{"formula": "LaYCl6", "sg": "P-6", "xc": "GGA-PBE", "mean clamped-ion dielectric constant": 3.897, "directionally averaged long-wavelength refractive index": 1.974, "extraordinary minus ordinary refractive index": 0.086}
{"formula": "ZnSnO3", "sg": "C2/m", "case": "(001) surface, 11.6 Å film", "xc": "DFT-LDA", "EA [eV]": 6.35}
{"formula": "Ta2TiVC4", "sg": "C2/m", "xc": "PET-OMAD-S (machine-learned potential)", "lowest optical phonon frequency at Γ (imaginary shown as negative) [cm-1]": 127.2}
{"formula": "TlAs", "sg": "F-43m", "case": "(110) surface, 13.5 Å film", "xc": "GGA-PBEsol", "calculated electronic band gap [eV]": 0.00}